Within r²SCAN, rhombohedral MgLu2SiO6 [No. 148] is found to have a volumetric mass density of 8.210 g/cm3, a mean nearest-neighbour (NN) spacing of 1.889 Å, a lattice constant a of 5.282 Å, a c of 12.52 Å and a ⟨d⟩ from the Lu site to its 3 NNs of 2.184 Å. trigonal Ta3TiW2C3 [No. 156] was studied in r²SCAN, where its volumetric mass density equals 13.90 g/cm3, its mean nearest-neighbour (NN) spacing equals 2.155 Å, its lattice constant a equals 3.084 Å, its c equals 14.42 Å and its ⟨d⟩ from the Ti site to its 3 NNs equals 2.149 Å. Within r²SCAN, Pb3Zn3SeTe5 [P3m1] (at 1.5 GPa) is found to have a volumetric mass density of 6.328 g/cm3, a mean nearest-neighbour (NN) spacing of 2.756 Å and a ⟨d⟩ from the Pb site to its 4 NNs of 3.109 Å. trigonal GaSbNP [No. 156] was studied in r²SCAN, where its volumetric mass density equals 5.157 g/cm3, its mean nearest-neighbour (NN) spacing equals 2.234 Å, its lattice constant a equals 3.708 Å, its c equals 12.79 Å and its avg. 1NN shell distance (Sb site) equals 2.245 Å. trigonal Hg5MnSe2Te4 [No. 156] was studied in r²SCAN (remark: not the ground state), where its volumetric mass density equals 7.265 g/cm3, its mean nearest-neighbour (NN) spacing equals 2.734 Å, its lattice constant a equals 4.539 Å, its c equals 22.11 Å and its ⟨d⟩ from the Mn site to its 4 NNs equals 2.744 Å. Within r²SCAN, tetragonal ZrRu4Ga3 [No. 123] is found to have a volumetric mass density of 10.16 g/cm3, a mean nearest-neighbour (NN) spacing of 2.628 Å, a lattice constant a of 4.335 Å, a c of 6.132 Å and a ⟨d⟩ from the Ga site to its 8 NNs of 2.638 Å. Within r²SCAN, monoclinic ordered RbBeBr2.5Cl0.5 [No. 8] is found to have a volumetric mass density of 3.322 g/cm3, a mean nearest-neighbour (NN) spacing of 2.409 Å, a lattice constant a of 14.03 Å, a cell length b of 7.379 Å, a c of 6.025 Å and a lattice parameter β (conventional cell) of 91.08 deg. trigonal CsBaGaCl6 [No. 149] was studied in r²SCAN, where its volumetric mass density equals 2.748 g/cm3, its mean nearest-neighbour (NN) spacing equals 2.589 Å, its lattice constant a equals 7.313 Å, its c equals 7.211 Å and its ⟨d⟩ from the Ba site to its 6 NNs equals 3.059 Å. Within r²SCAN, orthorhombic ordered Hf0.5Ti0.5CoW [No. 44] is found to have a volumetric mass density of 13.02 g/cm3, a mean nearest-neighbour (NN) spacing of 2.649 Å, a lattice constant a of 5.038 Å, a cell length b of 5.083 Å, a c of 7.093 Å and a ⟨d⟩ from the Co site to its 6 NNs of 2.527 Å. tetragonal CaNiRuGe2 [No. 119] was studied in r²SCAN, where its volumetric mass density equals 6.695 g/cm3, its mean nearest-neighbour (NN) spacing equals 2.546 Å, its lattice constant a equals 4.032 Å, its c equals 10.53 Å and its ⟨d⟩ from the Ni site to its 4 NNs equals 2.395 Å. Within r²SCAN, Ra2ZnSeO6 [Fm-3m] is found to have a volumetric mass density of 8.560 g/cm3, a mean nearest-neighbour (NN) spacing of 2.096 Å, a lattice constant a of 8.130 Å and a ⟨d⟩ from the Se site to its 6 NNs of 1.856 Å. cubic Y2CuAl [No. 225] was studied in r²SCAN, where its volumetric mass density equals 4.915 g/cm3, its mean nearest-neighbour (NN) spacing equals 3.088 Å, its lattice constant a equals 7.131 Å and its ⟨d⟩ from the Al site to its 8 NNs equals 3.088 Å. Within r²SCAN, Ta2AuSi [P4/mmm] is found to have a volumetric mass density of 15.10 g/cm3, a mean nearest-neighbour (NN) spacing of 2.745 Å, a lattice constant a of 2.884 Å, a c of 7.756 Å and a ⟨d⟩ from the Si site to its 12 NNs of 2.761 Å. trigonal Ba2CaSe3 [No. 164] was studied in r²SCAN, where its volumetric mass density equals 4.627 g/cm3, its mean nearest-neighbour (NN) spacing equals 3.175 Å, its lattice constant a equals 4.528 Å, its c equals 11.15 Å and its ⟨d⟩ from the Se site to its 6 NNs equals 3.211 Å. Within r²SCAN, rhombohedral MgHfN2 [No. 166] is found to have a volumetric mass density of 8.616 g/cm3, a mean nearest-neighbour (NN) spacing of 2.213 Å, a lattice constant a of 3.173 Å, a c of 15.31 Å and a ⟨d⟩ from the Hf site to its 6 NNs of 2.194 Å. Within r²SCAN, trigonal Sn3Sb2 [No. 164] is found to have a volumetric mass density of 6.486 g/cm3, a mean nearest-neighbour (NN) spacing of 3.133 Å, a lattice constant a of 5.302 Å, a c of 6.308 Å and an avg. 1NN shell distance (Sn site) of 3.224 Å. Within r²SCAN, rhombohedral TiV2MoSe6 [No. 146] (remark: doubtful) is found to have a volumetric mass density of 5.855 g/cm3, a mean nearest-neighbour (NN) spacing of 2.557 Å, a lattice constant a of 6.366 Å, a c of 17.44 Å and a ⟨d⟩ from the Se site to its 4 NNs of 2.571 Å. Within PBEsol, trigonal NbV2Au9 [No. 164] is found to have a volumetric mass density of 16.08 g/cm3, a mean nearest-neighbour (NN) spacing of 2.866 Å, a lattice constant a of 5.757 Å, a c of 7.079 Å, an avg. distance from V to its 12 NNs of 2.880 Å and an avg. distance from Nb to its 12 NNs of 2.887 Å. Within r²SCAN, cubic Li12Bi3Sb [No. 221] is found to have a volumetric mass density of 4.718 g/cm3, a mean nearest-neighbour (NN) spacing of 2.866 Å, a lattice constant a of 6.641 Å, an avg. distance from Sb to its 8 NNs of 2.856 Å and an avg. distance from Bi to its 8 NNs of 2.882 Å. hexagonal NbAuB [No. 189] was studied in PBEsol, where its volumetric mass density equals 12.57 g/cm3, its mean nearest-neighbour (NN) spacing equals 2.371 Å, its lattice constant a equals 6.147 Å, its c equals 3.641 Å and its ⟨d⟩ from the Au site to its 12 NNs equals 2.663 Å. orthorhombic In2AlGaNSb3 [No. 25] was studied in r²SCAN, where its volumetric mass density equals 5.547 g/cm3, its mean nearest-neighbour (NN) spacing equals 2.414 Å, its lattice constant a equals 4.167 Å, its cell length b equals 8.633 Å, its c equals 5.872 Å and its avg. distance from Al to its 2 NNs equals 2.623 Å. Within r²SCAN, tetragonal AgCd [No. 123] is found to have a volumetric mass density of 9.773 g/cm3, a mean nearest-neighbour (NN) spacing of 2.943 Å, a lattice constant a of 3.068 Å, a c of 3.975 Å and a ⟨d⟩ from the Ag site to its 12 NNs of 2.984 Å. fluorite-type SrCl2 [No. 225] (-3% (001) biaxial strain) was studied in PBEsol, where its volumetric mass density equals 3.322 g/cm3, its mean nearest-neighbour (NN) spacing equals 2.954 Å, its minimum distance from Cl to its nearest neighbors equals 2.954 Å, its longest Cl–X distance (X = first-shell neighbor) equals 2.954 Å and its strain perpendicular to the (001) plane equals 1.899 %. As measured, unstrained SrCl2 (cubic, Fm-3m) has a density of 3.052 g/cm³ (298 K). monoclinic KZrO3 [No. 12] was studied in HSE06, where its volumetric mass density equals 4.097 g/cm3, its mean nearest-neighbour (NN) spacing equals 2.030 Å, its cell length b equals 4.132 Å, its c equals 7.224 Å, its lattice parameter β (conventional cell) equals 119.6 deg and its ⟨d⟩ from the Zr site to its 6 NNs equals 2.112 Å.